DFT results

compound & space group & system & functional & result \\
\hline
ScHf3Pt2 & - & (110) film, about 8 Å thick (on the ordered crystal's own axes), with Li for the outermost Sc & PBEsol & mean distance to the nearest neighbour 2.643 Å; height between the outermost atoms 7.078 Å; distance from a replaced site to the nearest atom of the rest of the film 2.827 Å \\
SnBi4S7 & P-3m1 & Cl substituting for S (site 2 of 4), 1 in 21 & r²SCAN+rVV10 & lattice constant a 4.062 Å; lattice constant c 21.88 Å; mean distance from the doped site to its 3 nearest neighbours 2.918 Å; change in volume per atom 0.987 % \\
Ti₂Al & No. 189 & - & r²SCAN+D3(BJ)-ATM & energy of formation -0.28 eV per atom \\
Y₃Sc₂ & No. 166 & neutral Y_{Sc}, calculated in a cell of 35 atoms & r²SCAN+SOC & density of states within about 0.4 eV of the Fermi level 1.612 states/eV per atom \\
IrRhZnSi(110) surface & No. 216 & t_film = 8.4 Å & PBEsol & work function 5.13 eV \\
YMn₂Ge₂ & No. 139 & - & HSE06 & calculated band gap 0.00 eV \\
TiCu₃Al₂(10-10) surface & No. 194 & t_film = 3.5 Å & HSE06 & density of states within about 0.2 eV of the Fermi level 0.611 states/eV per atom \\
CaNb₂Ir₂ & No. 139 & Pd_{Ir}, substituted fraction x = 1/10 & vdW-DF-cx & density of states within about 0.4 eV of the Fermi level 0.579 states/eV per atom \\
YGe(100) surface & No. 62 & t_film = 3.9 Å & r²SCAN & mean distance to the nearest neighbour 2.853 Å; distance between the film's outermost nuclei 2.346 Å; shortest distance between two atoms 2.779 Å \\
ordered Zr₀.₇₅Ti₀.₂₅S₂ & No. 166 & two-dimensional structure, 2-layer slab & r²SCAN+rVV10 & calculated smallest direct gap 0.919 eV \\
GaTe & No. 166 & two-dimensional structure, 2-layer slab & r²SCAN+D3(BJ) & electron affinity 3.90 eV \\
Pt₃ZrTeSe₇ & No. 156 & neutral Vac_{Pt} (site 3 of 3), 36-atom cell, chemical potentials of the pure elements & r²SCAN+D3(BJ) & defect formation energy 2.79 eV \\